crystal & theory & remark & static dielectric constant \\
\hline
amorphous Ge$_{0.48}$Te$_{0.14}$Se$_{0.38}$ & r2SCAN meta-GGA & a learned potential made the glass & 23.841 \\
amorphous In$_{0.91}$Sn$_{0.09}$O$_{x}$ & r2SCAN meta-GGA & a learned potential made the glass & 15.533 \\
amorphous In52Zn48 oxide & r2SCAN meta-GGA & a learned potential made the glass & 14.797 \\
amorphous In$_{0.09}$As$_{0.34}$Se$_{0.57}$ & r2SCAN meta-GGA & a learned potential made the glass & 13.998 \\
amorphous Zr–Hf–Si–Ti–O (18.3 at.% Zr, 6.3 at.% Hf, 5.3 at.% Si, 3.3 at.% Ti and 66.7 at.% O) & r2SCAN meta-GGA & a learned potential made the glass & 18.594 \\
amorphous Ge$_{0.22}$Si$_{0.09}$Sb$_{0.05}$Te$_{0.64}$ & r2SCAN meta-GGA & a learned potential made the glass & 28.176 \\
amorphous Ta$_{0.81}$Nb$_{0.19}$O$_{2.5}$ & r2SCAN meta-GGA & a learned potential made the glass & 20.405 \\
amorphous Ta$_{0.39}$Zr$_{0.33}$Hf$_{0.28}$O$_{2.2}$ & r2SCAN meta-GGA & a learned potential made the glass & 20.117 \\